| Crystal | Space group | System | Theory | Remark | Energy relative to the R3m ordering [meV/atom] |
|---|---|---|---|---|---|
| orthorhombic ordered Hg0.5Zn0.5Se | Ima2, orthorhombic | - | HSE | - | -6.543 |
| orthorhombic BaSr3O3 | Imm2, orthorhombic | - | PBEsol+D3 | doubtful: it includes the strain energy of another functional's geometry | -2.024 |
| Hg2Cd2S2TeSe | P1 | - | N12 | doubtful: it includes the strain energy of another functional's geometry | -6.459 |
| monoclinic SrLaAsSe | C2, monoclinic | - | SOGGA11 | doubtful: it includes the strain energy of another functional's geometry | 19.91 |
| rhombohedral TaTiNbW4Cr | R-3m, rhombohedral | R-3m chemical order, 100% hetero-pairs | AM05 | doubtful: it includes the strain energy of another functional's geometry | -0.334 |
| triclinic Rb4BeAsP | P1, triclinic | - | r2SCAN+D3(BJ)-ATM | doubtful: it includes the strain energy of another functional's geometry | 0.181 |
| rhombohedral Pb7Se3Te4 | R-3m, rhombohedral | R-3m chemical order, 14% hetero-pairs | GFN1-xTB (tight binding) | - | 2.997 |
| orthorhombic ordered Mg0.75Hg0.25Te0.25Se0.75 | Ima2, orthorhombic | - | HSE | - | 2.909 |
| rhombohedral Cs2K2CdAsP | R-3m, rhombohedral | R-3m chemical order, 0% hetero-pairs | GGA-PBEsol | - | 0.014 |
| monoclinic ordered Mo0.75W0.25Se2 | Cm, monoclinic | - | GFN1-xTB (tight binding) | doubtful: it relaxed to a cell whose proportions differ from the given one's by over 8% | 0.002 |
| monoclinic ordered Ba0.5Ca0.5Se0.5Te0.5 | P2_1/m, monoclinic | Pm chemical order, 50% hetero-pairs | PET-OMAD-S+D3(BJ) (machine-learned potential) | - | -2.211 |
| orthorhombic Ga3AlN3P | Ima2, orthorhombic | - | AM05 | doubtful: it includes the strain energy of another functional's geometry | 16.29 |
| monoclinic TaRuCu3Pt | Cm, monoclinic | Cm chemical order, 42% hetero-pairs | PBEsol+SOC | doubtful: it includes the strain energy of another functional's geometry | 2.884 |
| monoclinic Au2InSn | Pm, monoclinic | Pm chemical order, 100% hetero-pairs | r²SCAN | doubtful | 13.83 |
| monoclinic PbGe3Te4 | Pm, monoclinic | - | r2SCANh | doubtful: it includes the strain energy of another functional's geometry | -7.822 |
| rhombohedral Bi3InSe6 | R-3m, rhombohedral | R-3m chemical order, 17% hetero-pairs | GFN1-xTB (tight binding) | - | 0.927 |